La on the Y site in FeB-type YNi (1 of 16 replaced) was studied in LDA (remark: doubtful: it includes the strain energy of another functional's geometry), where its substitution energy equals 0.52 eV.